Calculated properties

compound; space group; case; theory; remark; lowest principal value of the elastic dipole (positive if it expands the crystal) (charge 0) [eV]; middle principal value of the elastic dipole (positive if it expands the crystal) (charge 0) [eV]; highest principal value of the elastic dipole (positive if it expands the crystal) (charge 0) [eV]
HZO (HfZrO4); Pc, No. 7; Cr_i, chemically ordered alloy, most stable configuration on the diffusion path; PBEsol; "a rival form or path lies close; the supercell may bias an open shell's anisotropy; not checked against measurements"; 12.4; 14.6; 16.3